{"compound": "TiZrSeTe3", "space_group": "P3m1", "method": "HISS", "theoretical energy gap [eV]": 0.4}
{"compound": "WZr2TiN4", "space_group": "Pmm2", "method": "GAM", "density of states within about 0.2 eV of the Fermi energy [states/eV per atom]": 0.426}
{"compound": "NaAgCdGeSe4", "space_group": "I-4", "system": "uniaxial strain ε = -0.5% along [100]", "method": "r2SCAN", "remark": "without LO-TO splitting", "top zone-centre optical mode [cm⁻¹]": 273}
{"compound": "BeZn3S4", "space_group": "Amm2", "method": "r2SCAN", "remark": "without LO-TO splitting", "top zone-centre optical mode [cm⁻¹]": 503}
{"compound": "TaAu", "space_group": "P4/nmm", "method": "EAM (force field)", "remark": "doubtful: it relaxed to a cell whose proportions differ from the given one's by over 8%", "lowest zone-centre optic mode frequency (negative when imaginary) [cm⁻¹]": 79.94}
{"compound": "Zr2TiNbN4", "space_group": "P3m1", "method": "PET-OMat-S (machine-learned potential)", "isotropic shear modulus μ (Hill approximation) [GPa]": 119.8, "VRH-averaged elastic modulus E [GPa]": 309.7, "single-crystal elastic constant C11 [GPa]": 455.9, "single-crystal elastic constant C12 [GPa]": 152.8, "single-crystal elastic constant C13 [GPa]": 133.5, "single-crystal elastic constant C33 [GPa]": 495.5}
{"compound": "FrInSe2", "space_group": "R-3m", "method": "r2SCAN+D3(BJ)-ATM", "average volume per atom [A^3/atom]": 31}
{"compound": "MgSc2CSn", "space_group": "P4/mmm", "method": "SevenNet-0 (machine-learned potential)", "average volume per atom [A^3/atom]": 18}
{"compound": "La4Sc2O9", "space_group": "Cm", "method": "PET-MAD-S 1.6 (machine-learned potential)", "highest Γ-point phonon frequency of the simulation cell [cm⁻¹]": 609.7}
{"compound": "Co3NiAl4", "space_group": "Im-3m", "method": "PBEsol", "theoretical energy gap [eV]": 0.0}
{"compound": "Rh2CoAl4", "space_group": "R-3m", "method": "PBEsol", "density of states within about 0.2 eV of the Fermi energy [states/eV per atom]": 0.568, "isotropic shear modulus μ (Hill approximation) [GPa]": 69.93, "VRH-averaged elastic modulus E [GPa]": 184.0, "single-crystal elastic constant C11 [GPa]": 282.2, "single-crystal elastic constant C12 [GPa]": 118.7, "single-crystal elastic constant C13 [GPa]": 108.5}
{"compound": "ZrMoZn6", "space_group": "P4/mmm", "method": "PBEsol+SOC", "density of states within about 0.2 eV of the Fermi energy [states/eV per atom]": 0.663}